First-principles data

Q: What does PBEsol+DMFT give for GaCoRe2 in F-43m, No. 216 (fixed Mn2CoGa cell)?
A: The largest lasting moment of a d shell in the paramagnet is 0.740 μB, the largest instantaneous moment of a d shell is 1.537 μB and the mass enhancement of the quasiparticles is 1.870.

Task: estimate the PBEsol+DMFT result for Ti4CO in P2/m.
Answer: largest lasting moment of a d shell in the paramagnet 0.144 μB, largest instantaneous moment of a d shell 1.575 μB and mass enhancement of the quasiparticles 1.184

Q: What does PBEsol+DMFT give for Na2ScMnSe4 in P2/m?
A: The largest lasting moment of a d shell in the paramagnet is 4.036 μB and the largest instantaneous moment of a d shell is 4.147 μB.

Q: What does PBEsol+DMFT give for W3Nb in P4_2/mmc, No. 131?
A: The largest lasting moment of a d shell in the paramagnet is 0.081 μB, the largest instantaneous moment of a d shell is 1.707 μB and the mass enhancement of the quasiparticles is 1.031.

Task: estimate the PBEsol+DMFT result for PdFeP in P4/nmm, No. 129.
Answer: largest lasting moment of a d shell in the paramagnet 0.573 μB, largest instantaneous moment of a d shell 1.759 μB and mass enhancement of the quasiparticles 1.575

Task: estimate the PBEsol+DMFT result for VTiS3Se in P3m1.
Answer: largest lasting moment of a d shell in the paramagnet 0.706 μB, largest instantaneous moment of a d shell 1.927 μB and mass enhancement of the quasiparticles 1.655

Q: What does PBEsol+DMFT give for SnVS2Se2 in P-3m1, No. 164?
A: The largest lasting moment of a d shell in the paramagnet is 0.947 μB, the largest instantaneous moment of a d shell is 1.991 μB and the mass enhancement of the quasiparticles is 1.928.

Task: estimate the PBEsol+DMFT result for RhPt in I41/amd.
Answer: largest lasting moment of a d shell in the paramagnet 0.199 μB, largest instantaneous moment of a d shell 1.310 μB and mass enhancement of the quasiparticles 1.162

Task: estimate the PBEsol+DMFT result for CuY2LaO6 in Pm, No. 6.
Answer: largest lasting moment of a d shell in the paramagnet 0.000 μB and largest instantaneous moment of a d shell 0.815 μB

Q: What does PBEsol+DMFT give for Ti4GeC2S in P-6m2?
A: The largest lasting moment of a d shell in the paramagnet is 0.064 μB, the largest instantaneous moment of a d shell is 1.561 μB and the mass enhancement of the quasiparticles is 1.108.

Task: estimate the PBEsol+DMFT result for CoYC2 in Amm2, No. 38.
Answer: largest lasting moment of a d shell in the paramagnet 0.140 μB, largest instantaneous moment of a d shell 1.425 μB and mass enhancement of the quasiparticles 1.270

Q: What does PBEsol+DMFT give for Nb3HfC4 in Pm-3m, No. 221?
A: The largest lasting moment of a d shell in the paramagnet is 0.045 μB, the largest instantaneous moment of a d shell is 1.651 μB and the mass enhancement of the quasiparticles is 1.050.

Task: estimate the PBEsol+DMFT result for Mg2NiAg in Fm-3m.
Answer: largest lasting moment of a d shell in the paramagnet 0.067 μB, largest instantaneous moment of a d shell 0.856 μB and mass enhancement of the quasiparticles 1.170

Q: What does PBEsol+DMFT give for D03 AlFe3 (biaxial ε∥ = +1.2%, (111) plane)?
A: The largest lasting moment of a d shell in the paramagnet is 2.315 μB and the largest instantaneous moment of a d shell is 2.611 μB.

Task: estimate the PBEsol+DMFT result for SnVSe2Te2 in P3m1.
Answer: largest lasting moment of a d shell in the paramagnet 0.772 μB, largest instantaneous moment of a d shell 1.993 μB and mass enhancement of the quasiparticles 1.570

Q: What does PBEsol+DMFT give for SnAl4Co5 in P4/mmm, No. 123?
A: The largest lasting moment of a d shell in the paramagnet is 0.211 μB, the largest instantaneous moment of a d shell is 1.331 μB and the mass enhancement of the quasiparticles is 1.436.

Q: What does PBEsol+DMFT give for CuFeSr2O6 in R-3, No. 148 (fixed Sr2FeAuO6 cell)?
A: The largest lasting moment of a d shell in the paramagnet is 3.137 μB and the largest instantaneous moment of a d shell is 3.372 μB.

Q: What does PBEsol+DMFT give for Ni2Cu2Ti in I4/mmm, No. 139 (fixed TiCu2Al2 cell)?
A: The largest lasting moment of a d shell in the paramagnet is 0.567 μB, the largest instantaneous moment of a d shell is 1.728 μB and the mass enhancement of the quasiparticles is 1.952.

Q: What does PBEsol+DMFT give for Hf2Mn in I4/mmm (on the lattice of Ta2Mn)?
A: The largest lasting moment of a d shell in the paramagnet is 0.401 μB, the largest instantaneous moment of a d shell is 1.796 μB and the mass enhancement of the quasiparticles is 1.218.

Q: What does PBEsol+DMFT give for MnZr3O in Pm-3m, No. 221?
A: The largest lasting moment of a d shell in the paramagnet is 3.591 μB and the largest instantaneous moment of a d shell is 3.744 μB.

Task: estimate the PBEsol+DMFT result for B2 MnPd in Pm-3m (-1.2% biaxial strain in the (001) plane) (remark: not the ground state).
Answer: largest lasting moment of a d shell in the paramagnet 3.989 μB and largest instantaneous moment of a d shell 4.064 μB

Q: What does PBEsol+DMFT give for Fe5HfS6 in P-31m, No. 162 (remark: not the ground state)?
A: The largest lasting moment of a d shell in the paramagnet is 2.582 μB and the largest instantaneous moment of a d shell is 2.778 μB.

Q: What does PBEsol+DMFT give for Ru2NiAl3 in Cmmm?
A: The largest lasting moment of a d shell in the paramagnet is 0.011 μB, the largest instantaneous moment of a d shell is 1.352 μB and the mass enhancement of the quasiparticles is 1.130.

Task: estimate the PBEsol+DMFT result for PtRhIr2 in I-4m2, No. 119.
Answer: largest lasting moment of a d shell in the paramagnet 0.111 μB, largest instantaneous moment of a d shell 1.280 μB and mass enhancement of the quasiparticles 1.057

Task: estimate the PBEsol+DMFT result for CuNiRh in P3m1, No. 156.
Answer: largest lasting moment of a d shell in the paramagnet 0.323 μB, largest instantaneous moment of a d shell 1.264 μB and mass enhancement of the quasiparticles 1.708

Task: estimate the PBEsol+DMFT result for AlWTi2 in Fm-3m, No. 225.
Answer: largest lasting moment of a d shell in the paramagnet 0.081 μB, largest instantaneous moment of a d shell 1.611 μB and mass enhancement of the quasiparticles 1.120

Q: What does PBEsol+DMFT give for Ir2WTiY in I-4m2, No. 119?
A: The largest lasting moment of a d shell in the paramagnet is 0.078 μB, the largest instantaneous moment of a d shell is 1.572 μB and the mass enhancement of the quasiparticles is 1.037.

Q: What does PBEsol+DMFT give for PdCoZr4 in P4/mmm, No. 123?
A: The largest lasting moment of a d shell in the paramagnet is 0.549 μB, the largest instantaneous moment of a d shell is 1.515 μB and the mass enhancement of the quasiparticles is 1.342.

Q: What does PBEsol+DMFT give for Mn4Ni4BiSb3 in P-43m?
A: The largest lasting moment of a d shell in the paramagnet is 3.685 μB and the largest instantaneous moment of a d shell is 3.813 μB.

Task: estimate the PBEsol+DMFT result for VO in P4/nmm, No. 129.
Answer: largest lasting moment of a d shell in the paramagnet 0.498 μB, largest instantaneous moment of a d shell 1.787 μB and mass enhancement of the quasiparticles 1.761

Task: estimate the PBEsol+DMFT result for Pt8MoCr in P4/m, No. 83.
Answer: largest lasting moment of a d shell in the paramagnet 2.976 μB and largest instantaneous moment of a d shell 3.399 μB

Q: What does PBEsol+DMFT give for Co3MnB2 in Fmm2, No. 42?
A: The largest lasting moment of a d shell in the paramagnet is 2.277 μB and the largest instantaneous moment of a d shell is 2.815 μB.